| Compound | Symmetry | System | Theory | Remark | Formation energy E$_{f}$ [eV] |
|---|---|---|---|---|---|
| Ce$_{4}$Rh$_{12}$Si | Im$\bar{3}$m | neutral rhodium-site vacancy (9-fold site), supercell size: 34 atoms, reference: pure elements | N12 | doubtful: it includes the strain energy of another functional's geometry | 1.20 |
| Al4GaInSb6 | P1, no. 1 | neutral aluminum vacancy (site 4 of 4), 24-site supercell, all Δμ = 0 relative to the elemental phases | vdW-DF-cx | doubtful: it includes the strain energy of another functional's geometry | 2.21 |